Computed values

diamond-cubic Ge, (S_Ge–S_Ge) defect complex, at the measured lattice, charge +2, D3d symmetry, local vibrational mode: the 2nd highest of 2, 2-fold degenerate by HSE06 hybrid DFT => ω_harm (64-site cell, 1 k-point) 311 cm-1
α-cristobalite SiO2(101) with a single-silanol density of 4.9 nm⁻², band of the rock of CH3 bonded to Ga (mixed with the motion of the slab's own bonds; 4 modes per cell) at the reacting site after the step O-SiMe3* + GaMe3 → O-GaMe2* + SiMe4 (earlier: SiMe3(NMe2) binds at O-H and loses NMe2 as HNMe2), simulation cell of 1.6 nm² by rev-vdW-DF2 (remark: such values missed their lab check in r2SCAN+rVV10; the product may have lower forms; less sure, as it couples to atoms that were held) => intensity-weighted band centre (harmonic) 722 cm-1
β-Si3N4(0001) with 6.0 NH2 and 6.0 NH per nm², band of the N-H stretch of hydrogen-bonded NH bonded to two Si (the lower in wavenumber of 2 such; one mode per cell) at the reacting site after the step N-H* + SiCl4 → N-SiCl3* + HCl, 1.5 nm² cell by DFT (PBEsol) (remark: such values missed their lab check in r2SCAN+rVV10; the product may have lower forms) => harmonic frequency ω 2698 cm-1